DFT results

Formula  Symmetry  Case  Theory  Remark  Result
NiSi2  Fm-3m  Ag migration by the interstitial mechanism  PBEsol on r2SCAN geometries  not checked against measurements  Em (3D) 0.94 eV; solution energy at the highest saddle point, relative to bulk Ag 4.92 eV
V2N  P-31m  vacancy-mediated migration of Au, on the V sublattice, in a pair with one V vacancy  optB86b-vdW on r2SCAN geometries  not checked against measurements; activation energies built on it missed their lab check  migration energy in the (001) plane 3.17 eV; upper bound on the migration barrier for three-dimensional diffusion 3.22 eV; E_saddle,max (solute hops) − E_min (solute–vacancy pair) 3.17 eV
NbSi2  P6222  vacancy-mediated migration of Ge, substitutional on the Si site, paired with V_Si  optB86b-vdW on r2SCAN geometries  not checked against measurements; activation energies built on it missed their lab check  migration energy in the (001) plane 0.81 eV; upper bound on the migration barrier for three-dimensional diffusion 0.82 eV; E_saddle,max (solute hops) − E_min (solute–vacancy pair) 0.43 eV
W vacancies on Si-terminated WSi2(101) (C11b)  -  bulk-truncated surface, most stable termination  RPBE  the same calculation in r2SCAN missed its lab check on pure metals' adatoms; a lower path may exist; a lower form of the defect may exist; may depend on the cell's size; may not be converged with the cell's size; uses lower magnetic states in which it wasn't relaxed; this ideal face wouldn't be stable in equilibrium  migration energy Em for motion along [010] 2.75 eV; Arrhenius activation energy for diffusion (formation + migration) in direction [010], stoichiometric material at 300 °C 3.82 eV; saddle-point energy Esp for jumps parallel to [010], measured from the unreconstructed defect 2.75 eV; migration barrier perpendicular to [010] 3.58 eV; ΔEf + ΔEm for diffusive transport perpendicular to [010], stoichiometric crystal at 300 °C 4.65 eV; energy difference ΔE (saddle point minus unreconstructed defect) for the path across [010] 3.58 eV